{"formula": "In6N4PAs", "sg": "P3m1, No. 156", "case": "neutral As-on-In antisite defect (As_In) (site 5 of 6), 36-atom simulation cell", "xc": "HSE06", "calculated electronic gap between occupied and empty levels [eV]": 0.000, "highest spin moment of any atom [μ_B]": 0.000}
{"formula": "Mo3VSe4Te4", "sg": "P3m1, No. 156", "xc": "r2SCAN+rVV10", "calculated electronic gap between occupied and empty levels [eV]": 0.063}
{"formula": "scheelite-type LuVO4", "case": "vanadium-site Er (Er_V), substitution level 1/8", "xc": "HISS", "calculated electronic gap between occupied and empty levels [eV]": 0.452, "total magnetization of the cell [μ_B]": 5, "highest spin moment of any atom [μ_B]": 3.043}
{"formula": "Al4CO4", "sg": "Cmc21", "case": "Pt substituting for Al (site 1 of 3), 1 in 24", "xc": "GW (G0W0@HSE06)", "calculated electronic gap between occupied and empty levels [eV]": 2.860}
{"formula": "GaAl3Sb4", "sg": "Pmm2, No. 25", "case": "neutral Sb-on-Al antisite defect (Sb_Al) (site 2 of 2), 32-atom simulation cell", "xc": "HSE06", "calculated electronic gap between occupied and empty levels [eV]": 0.401}
{"formula": "Ba3Tm2O5Cl2", "sg": "I4/mmm, No. 139", "case": "Cl-site Br (Br_Cl), substitution level 1/4", "xc": "r2SCAN", "calculated electronic gap between occupied and empty levels [eV]": 1.452}
{"formula": "Ga7AlP8", "sg": "R3m", "case": "Zn substituting for Ga (site 1 of 7), 1 in 21", "xc": "vdW-DF3-opt2", "calculated electronic gap between occupied and empty levels [eV]": 0.000}
{"formula": "SnPbS2", "sg": "Pmmm, No. 47", "case": "S-site As (As_S) (next to 2 Pb and 4 Sn), substitution level 1/12", "xc": "PBEsol", "calculated electronic gap between occupied and empty levels [eV]": 0.000}